orthorhombic ZnGeN2 (Pna21) by HSE -> lattice thermal conductivity in its best direction at 300 K by the Boltzmann equation in HSE06 66.36 W/(m K)
Mg6S5Te (C2/m, monoclinic) by HSE -> lattice thermal conductivity in its best direction at 300 K by the Boltzmann equation in HSE06 2.24 W/(m K)
manganese platinum selenide (MnPt2Se6) (C2/m, monoclinic), temperature: 300 by HSE (remark: without scattering by electrons or spins, k-mesh untested) -> lattice thermal conductivity in its best direction at 300 K by the Boltzmann equation in HSE06 6.51 W/(m K), mean lattice thermal conductivity with one isotope of each element at 300 K by the Boltzmann equation in HSE06 3.54 W/(m K), lattice thermal conductivity along a at 300 K by the Boltzmann equation in HSE06 2.88 W/(m K), lattice thermal conductivity along b at 300 K by the Boltzmann equation in HSE06 6.51 W/(m K), lattice thermal conductivity along c at 300 K by the Boltzmann equation in HSE06 1.06 W/(m K)
CuAlSeS (I212121) by HSE -> lattice thermal conductivity in its best direction at 300 K by the Boltzmann equation in HSE06 5.09 W/(m K)
neodymium disilicate (C2/m, monoclinic) by HSE -> lattice thermal conductivity in its best direction at 300 K by the Boltzmann equation in HSE06 8.14 W/(m K)
zircon-type ScVO4 (I41/amd), temperature: 300 by HSE -> lattice thermal conductivity in its best direction at 300 K by the Boltzmann equation in HSE06 3.59 W/(m K), mean lattice thermal conductivity with one isotope of each element at 300 K by the Boltzmann equation in HSE06 3.50 W/(m K), share of the heat-carrying phonons' scattering that is by four-phonon collisions at 300 K by the Boltzmann equation in HSE06 15.7 %, free path beyond which half of the heat is carried at 300 K by the Boltzmann equation in HSE06 2.5 nm, lattice thermal conductivity along a at 300 K by the Boltzmann equation in HSE06 3.59 W/(m K), lattice thermal conductivity along b at 300 K by the Boltzmann equation in HSE06 3.59 W/(m K)
spinel MgO4Rh2, temperature: 300 by HSE -> lattice thermal conductivity in its best direction at 300 K by the Boltzmann equation in HSE06 70.57 W/(m K), mean lattice thermal conductivity with one isotope of each element at 300 K by the Boltzmann equation in HSE06 71.74 W/(m K), share of the heat-carrying phonons' scattering that is by four-phonon collisions at 300 K by the Boltzmann equation in HSE06 3.0 %, free path beyond which half of the heat is carried at 300 K by the Boltzmann equation in HSE06 276.3 nm, lattice thermal conductivity along a at 300 K by the Boltzmann equation in HSE06 70.57 W/(m K), lattice thermal conductivity along b at 300 K by the Boltzmann equation in HSE06 70.57 W/(m K)
AgBSSe (Cc, monoclinic) by HSE -> lattice thermal conductivity in its best direction at 300 K by the Boltzmann equation in HSE06 1.71 W/(m K)